Computed values

We ran r²SCAN on Si substituting for O (next to 4 Ca) in Ca2Ta2O7 (Fd-3m) (1 in 28) (remark: doubtful: two programs disagree under PBEsol) and found that its maximum atom-resolved spin moment is 0.864 Bohr magnetons. When germanium replacing gallium in tetragonal KGaPo$_2$ (I4/mcm) (1 in every 8 substituted) is calculated with HSE06, the maximum atom-resolved spin moment is 0.065 Bohr magnetons. When trigonal BaMnPtO$_6$(11$\bar{2}$0) surface (P312) (5.1 Å thick film) is calculated with LDA+U, the maximum atom-resolved spin moment is 1.968 Bohr magnetons. When an atomically thin sheet of CdMn$_2$Br$_6$ is calculated with PBEsol, the maximum atom-resolved spin moment is 4.490 Bohr magnetons.